Simulation summary

formula, symmetry, case, functional, remark, result, experiment
orthorhombic AlGaInSb3, #44, "(010) face, 4.4 Å thick layer", DFT-PBEsol, -, surface energy σ 0.45 J m-2, -
Al2AsSb, R3m, "(11-20) surface, 6.3 Å film", DFT-PBE, -, mean nearest-neighbour distance 2.526 Å; height difference between the highest and lowest nuclei in the film 4.956 Å; shortest interatomic distance d_min 2.450 Å, -
MgZnSSe, P3m1, -, SevenNet-0 (machine-learned potential), -, elastic stiffness c44 18.72 GPa; Poisson's ratio νH in the Hill approximation 0.326; polycrystalline P-wave velocity 4.795 km s⁻¹; aggregate shear-wave velocity VS 2.436 km s⁻¹; ΘD (elastic) 284.4 K, -
cubic AuAgTi6, #225, "neutral Ag-on-Ti antisite, calculated in a cell of 32 atoms", DFT-PBE, -, mean outward relaxation of the nearest neighbours around the defect -0.003 Å; maximum change in position of a host atom 0.010 Å, -
In2SeS, P-3m1, "sheet, 1 layer", PET-OMat-S+D3(BJ) (machine-learned potential), -, formation energy from the elements -0.48 eV/atom, -
triclinic ordered Sb2Se1.5Te1.5, #2, -, DFT (LDA), -, theoretical widest band gap in the vicinity of the Fermi level 0.335 eV; theoretical energy gap between occupied and unoccupied states 0.335 eV, Sb2Se1.5Te1.5 (alloy): optical gap 0.09 eV (optical properties)
cubic VZr3, #225, -, DFT-PBE, -, magnetic moment per atom 0.43 μB/atom, -
tetragonal HfMgN2, #122, "(110) face, 8.6 Å thick layer", optB88-vdW, -, ionization potential (IP) 3.88 eV, -
orthorhombic LiNa2N3O6, #44, -, HSE06@PBE, -, theoretical electronic band gap 4.13 eV, -
orthorhombic WVN2, #44, "(100) face, 5.6 Å thick layer", r2SCAN+SOC, doubtful: it includes the strain energy of another functional's geometry, surface energy σ 2.85 J m-2, -
Ta3MoS6, R3, "W substituting for Ta (site 1 of 3), 8.33% W", DFT-PBEsol, -, electronic DOS in a window of about ±0.4 eV centered on the Fermi energy 0.519 states/eV per atom, -
Au3Li, -, "slab cut parallel to the (111) plane, thickness ≈ 9 Å, Hg substituted for the outermost Au", DFT-PBEsol, doubtful, WF 4.45 eV, -
rhombohedral CoTiGe2Si2, #160, "neutral Ti self-interstitial, calculated in a cell of 24 atoms", optB88-vdW, -, electronic DOS in a window of about ±0.4 eV centered on the Fermi energy 0.489 states/eV per atom, -
tetragonal NiCo2Si6, #139, "(101) face, 11.1 Å thick layer", DFT-PBE, -, mean nearest-neighbour distance 2.299 Å; height difference between the highest and lowest nuclei in the film 10.21 Å; shortest interatomic distance d_min 2.253 Å, -
rhombohedral PbSiAs2, #160, "free-standing 2D crystal, N = 2 layers", SevenNet-0+D3(BJ) (machine-learned potential), -, cleavage energy 0.37 J m-2, -
marcasite-type RuAs2, Pnnm, "neutral As-on-Ru antisite, 24-atom cell, Ru-rich", DFT-r2SCAN, -, ΔEf 5.06 eV, -